| Formula | System | Functional | Remark | Result |
|---|---|---|---|---|
| NH2/Si0.5Ge0.5(100)-p(2×2), bare surface, buckled dimers | undissociated, 0.82 molecules/nm² | r²SCAN+rVV10 | one random arrangement of the alloy | net Bader charge of the adsorbate -0.78 e; shift in the local vacuum level above the surface upon adsorption -0.34 eV; adsorbate spin magnetic moment from Hirshfeld partitioning (absolute value) 0.00 μB |
| a-InGaO (In:Ga = 3:1) | In atom (bonded to 5 O; 3.47 Å from the defect) at interstitial H (charge -1; as H on metal; nearest metals Ga at 1.5 Å, Ga at 3.0 Å, In at 3.0 Å, Ga at 3.1 Å and Ga at 3.2 Å) | DFT-r2SCAN | such values missed their lab check, which had only other elements; a learned potential made the glass; usually not the lowest form at this charge | ¹¹⁵In quadrupolar coupling constant C_Q -78 MHz; ηQ 0.72 |